DFT results

Q: What does OFR2 give for a (001)-cut slab of NiCo (approximately 8 Å in thickness, {10-11}-oriented with respect to the parent hexagonal axes)?
A: The mean density of states in a window of roughly ±0.2 eV centred on EF is 1.095 states/eV per atom, the spin polarisation of the electronic states near the Fermi level is -72.96 % and the largest on-site spin moment is 1.805 μ_B.

Task: estimate the DFT (PBEsol) result for SrScPt2Ga2 [P-3m1].
Answer: mean density of states in a window of roughly ±0.2 eV centred on EF 0.571 states/eV per atom, VRH shear modulus G 30.98 GPa, modulus of elasticity (Hill average) 83.05 GPa, single-crystal elastic constant C11 174.4 GPa, single-crystal elastic constant C12 99.60 GPa and single-crystal elastic constant C13 47.03 GPa

Task: estimate the N12 result for a (100) film of PdNi4 (about 7 Å thick ({211} on the underlying cubic axes), with Fe for the outermost Ni).
Answer: mean density of states in a window of roughly ±0.2 eV centred on EF 1.317 states/eV per atom, spin polarisation of the electronic states near the Fermi level -74.74 % and largest on-site spin moment 2.824 μ_B

Task: estimate the r2SCAN meta-GGA result for a tetragonal Pt8Nb(001) slab [I4/mmm] (3.9 Å thin film).
Answer: mean density of states in a window of roughly ±0.2 eV centred on EF 0.931 states/eV per atom

Q: What does WC give for a tetragonal Zr5Sc4(110) slab [I4/mmm] (13.5 Å thin film)?
A: The mean density of states in a window of roughly ±0.2 eV centred on EF is 1.617 states/eV per atom.

Task: estimate the DFT (PBEsol) result for a tetragonal ordered Zr2Ge0.5Si0.5(101) slab [P4/mcc] (4.1 Å thin film).
Answer: mean density of states in a window of roughly ±0.2 eV centred on EF 1.050 states/eV per atom

Q: What does DFT-LDA give for cubic AgAuTiMg [F-43m]?
A: The mean density of states in a window of roughly ±0.2 eV centred on EF is 0.607 states/eV per atom and the mean Fermi velocity ⟨vF⟩ is 3.639 10⁵ m/s.

Task: estimate the HSE06 hybrid DFT result for tetragonal ZrPdAs2 [P4/nmm].
Answer: mean density of states in a window of roughly ±0.2 eV centred on EF 0.353 states/eV per atom

Q: What does TASK give for the (111) surface of BaBi3 [Pm-3m] (11.7 Å film)?
A: The mean density of states in a window of roughly ±0.2 eV centred on EF is 0.484 states/eV per atom.

Task: estimate the r2SCAN meta-GGA result for a (110)-cut slab of Ag3Y2Ba (roughly 8 angstroms thick, using the ordered phase's crystallographic axes, outermost barium atoms replaced by calcium).
Answer: mean density of states in a window of roughly ±0.2 eV centred on EF 0.909 states/eV per atom

Task: estimate the r2SCAN+SOC result for a hexagonal GaZnTi(11-20) slab [P-6m2] (12.5 Å thin film).
Answer: mean density of states in a window of roughly ±0.2 eV centred on EF 0.515 states/eV per atom

Task: estimate the DFT (PBEsol) result for a trigonal ZnIr3Sc2(11-20) slab [P-3m1] (13.3 Å thin film).
Answer: mean density of states in a window of roughly ±0.2 eV centred on EF 0.538 states/eV per atom

Task: estimate the DFT (PBEsol) result for a (100)-cut slab of Sn2Al2Ba3 (approximately 11 Å thick).
Answer: mean density of states in a window of roughly ±0.2 eV centred on EF 1.014 states/eV per atom

Task: estimate the DFT (PBEsol) result for a tetragonal VHfGe(100) slab [P4/nmm] (14.6 Å thin film).
Answer: mean density of states in a window of roughly ±0.2 eV centred on EF 0.673 states/eV per atom

Task: estimate the DFT (PBEsol) result for the (110) surface of HfZr3Pd2 [P4mm] (7.0 Å film).
Answer: mean density of states in a window of roughly ±0.2 eV centred on EF 1.333 states/eV per atom

Q: What does r2SCAN+SOC give for tetragonal Zn4IrY5 [P4/mmm]?
A: The mean density of states in a window of roughly ±0.2 eV centred on EF is 0.718 states/eV per atom.

Q: What does r2SCAN meta-GGA give for the (10-10) surface of NiCuSb2 [P-3m1] (14.0 Å film)?
A: The mean density of states in a window of roughly ±0.2 eV centred on EF is 0.384 states/eV per atom.

Task: estimate the r2SCAN meta-GGA result for a rhombohedral Pt4Rh(10-11) slab [R-3m] (7.1 Å thin film).
Answer: mean density of states in a window of roughly ±0.2 eV centred on EF 1.550 states/eV per atom

Q: What does DFT (PBEsol) give for a tetragonal uranium dibismuthide(001) slab [P4/nmm] (8.8 Å thin film) (remark: not the ground state)?
A: The mean density of states in a window of roughly ±0.2 eV centred on EF is 2.733 states/eV per atom, the spin polarisation of the electronic states near the Fermi level is 75.04 % and the largest on-site spin moment is 2.103 μ_B.

Q: What does LDA (VWN) give for YPdAuIn [F-43m]?
A: The mean density of states in a window of roughly ±0.2 eV centred on EF is 0.523 states/eV per atom and the mean Fermi velocity ⟨vF⟩ is 6.871 10⁵ m/s.

Task: estimate the HSE06 hybrid DFT result for a hexagonal In2PtIrMg4(11-20) slab [P-6m2] (11.5 Å thin film).
Answer: mean density of states in a window of roughly ±0.2 eV centred on EF 0.472 states/eV per atom

Q: What does OFR2 give for tetragonal Al3Fe4 [I4/mmm]?
A: The mean density of states in a window of roughly ±0.2 eV centred on EF is 0.447 states/eV per atom, the spin polarisation of the electronic states near the Fermi level is 4.08 % and the largest on-site spin moment is 2.417 μ_B.

Task: estimate the r2SCAN meta-GGA result for a (001)-cut slab of Au2Ba3Ge4 (roughly 9 angstroms thick, using the ordered phase's crystallographic axes, outermost barium atoms replaced by strontium).
Answer: mean density of states in a window of roughly ±0.2 eV centred on EF 0.642 states/eV per atom

Task: estimate the r2SCAN meta-GGA result for a hexagonal Zn3Mg6Sr2(10-10) slab [P-62m] (22.1 Å thin film) (remark: doubtful).
Answer: mean density of states in a window of roughly ±0.2 eV centred on EF 0.572 states/eV per atom